We ran HISS on the N_O defect in HfO4Zr (space group #7) (O site, 2 Hf + 1 Zr neighbours at a mean 2.11 Å, net moment 0 μB at charge +1 and 1 μB at charge 0) (remark: a lower electronic state was found; one charge is never the lowest (negative U); one vibration describes it poorly; such values missed their lab check) and found that its dimensionless Huang–Rhys coupling constant S for the defect relaxing in charge state +1 from its charge 0 geometry is 38, its effective vibrational energy ħΩ of the charge +1 state along the +1/0 configuration coordinate is 63 meV and its effective vibrational energy ħΩ of the charge 0 state along the +1/0 configuration coordinate is 39 meV.
When HCOOH* → CHOH* + O* on Rh(211) precovered with 2.8 CH2CHCH2/nm² (surface cell area 1.07 nm²) is calculated with r2SCAN+rVV10//rev-vdW-DF2 (remark: not checked against measurements; the layer rearranges into a higher form than its reference, and a lower one may exist; the slab's lower magnetic state isn't used), the reaction energy with each species adsorbed separately is 0.19 eV.
When neutral Si–O bond hydrolysis in Si(OH)2F–OSiH3 (SiO2 cluster model) in water (extra explicit H2O: 4, medium: pure water, mechanism: associative) is calculated with ωB97M-V/SMD//B3LYP-D4 (remark: this method missed its lab check), the ΔG_TS4 relative to the sum of the isolated reactants (Si-O scission, T = 25 °C) is 52.7 kJ mol⁻¹ and the G(product complex) − G(separated reactants) at 25 °C is 26.9 kJ mol⁻¹.
We ran ωB97M-V/SMD//B3LYP-D4 on the tin-oxo resist model compound Sn(CH3)2(OH)-OSn(OH)2CH3 undergoing Sn–O cleavage by HF in aqueous medium (3 extra explicit H2O, [etchant] = 1 M, incoming ligand coordinates to the metal first) (remark: this method missed its lab check; the metal has fewer neighbors than in many solids, so may react far more easily than its film; the metal may hold too few waters; ωB97M-V's barriers on metals are below measured ones; forms with a further bridge, which can be much lower, were left out) and found that its overall free-energy barrier ΔG‡ (25 °C, largest climb from the reactants or any earlier minimum) is 28.6 kJ mol⁻¹ and its log10 k (Eyring, per bond, k in s⁻¹, 25 °C, 1 M etchant) is 7.8.
When an ordered monolayer of the carboxylic acid C9H18O2 (R-COOH → RCOO* + ½ H2, R = octyl) on bare Re(0001) (3.81 molecules per nm², 1 per cell) is calculated with optB88-vdW on rev-vdW-DF2 geometries (remark: this kind of calculation missed its lab check; such changes were mostly too negative; noisy by about 0.05 eV), the work function change upon coating is -1.59 eV.
When the Si_i defect in 4H-CSi (4H polytype, charge +1, spin 1/2, about C1 symmetry, nucleus: Si with 4 C at 1.82 to 2.03 Å and 1 Si at 2.35 Å, 3.43 Å from the atom with the most spin) is calculated with r2SCAN on HSE06 geometries (remark: this charge is never the stable one; probably depends on the cell's size; sensitive to the k-mesh; rough, as it's sensitive to the k-mesh; the isotropic part lacks core polarization), the Si-29 contact hyperfine constant is -43.6 MHz and the ²⁹Si dipolar hyperfine coupling T (A∥ = a_iso + 2T) is -6.09 MHz.
When the surface reaction CHCNH2* → CHCNH* + H* over θ-CuAl2(101) (Al/Cu termination) is calculated with rev-vdW-DF2 (remark: not checked against measurements), the reaction energy with each species adsorbed separately is 0.17 eV.
When the Ti_Ag defect in Ag (space group #225) is calculated with RPBE on r2SCAN geometries (remark: not checked against measurements), the solution energy of Ti relative to bulk Ti is 0.67 eV.